Computed values

| Formula | Space group | Method | Direction-averaged hole mass mh (harmonic mean) [m0] |
|---|---|---|---|
| hexagonal ordered In0.5Ga0.5S0.5Se0.5 | No. 187 | PBE+D3(BJ) | 0.363 |